Simulation summary

| Formula | Space group | Functional | net spin moment [μB/atom] |
|---|---|---|---|
| BaTi₁₂Se₁₆ | No. 2 | r2SCAN meta-GGA | 0.00 |
| Sr2YNi9 | R-3m | r2SCAN meta-GGA | 0.21 |
| Na₃NpF₇ | No. 8 | r2SCAN meta-GGA | 0.27 |
| Sr₄InP | No. 123 | r2SCAN meta-GGA | 0.00 |
| Y₈RuIn₂ | No. 12 | r2SCAN meta-GGA | 0.00 |
| Ce2AtBr5 | Pm | r2SCAN+U | 0.25 |
| La₃CoSiS₇ | No. 173 | r2SCAN meta-GGA | 0.00 |
| Sc₆PdSb₂ | No. 189 | r2SCAN meta-GGA | 0.50 |
| BaCo2V2O8 | R-3 | r2SCAN+U | 0.00 |
| TlPu2I6 | P-31m | r2SCAN+U | 1.22 |
| V2PtN | P63/mmc | r2SCAN meta-GGA | 0.00 |
| CdPdNpO6 | P-31c | r2SCAN meta-GGA | 0.00 |
| NiV₂Se₄S₂ | No. 12 | r2SCAN+rVV10 | 0.00 |
| CrNi₃ | No. 139 | r2SCAN meta-GGA | 0.10 |
| Bi₁₆O₂₅ | No. 121 | r2SCAN meta-GGA | 0.05 |
| Li₃FeV(PO₄)₂F₂ | No. 2 | r2SCAN+U | 0.00 |
| Sr2LaInN | P4/mmm | r2SCAN+rVV10 | 0.00 |
| BaPtPbH₂ | No. 194 | r2SCAN meta-GGA | 0.13 |
| Sc₂V₄Co₃C₃ | No. 15 | r2SCAN meta-GGA | 0.00 |
| Rb₄(O₂)Br₃ | No. 15 | r2SCAN+rVV10 | 0.11 |
| K₂U₂ZrS₆ | No. 12 | r2SCAN+rVV10 | 0.55 |
| Ca₂Cu(AsO₄)₂·2H₂O | No. 14 | r2SCAN+U | 0.05 |
| Mn₂ZrF₈ | No. 12 | r2SCAN+U | 0.00 |
| Ag₂GaGeS₄ | No. 82 | r2SCAN meta-GGA | 0.11 |
| MgMnSi2O6 | C2/c | r2SCAN+U | 0.00 |
| tetragonal bismuth cobaltate | - | r2SCAN+U | 0.00 |
| Rb₃Mn₂InCl₉ | No. 164 | r2SCAN+U+rVV10 | 0.00 |
| FeRh₈Pt₂ | No. 12 | r2SCAN meta-GGA | 0.00 |
| TiV2W | F-43m | r2SCAN meta-GGA | 0.00 |
| KYCuBr₆ | No. 5 | r2SCAN+rVV10 | 0.00 |
| manganese hexafluorozirconate | No. 148 | r2SCAN+U | 0.00 |
| Mn₂ZnGa₂ | No. 12 | r2SCAN meta-GGA | 0.00 |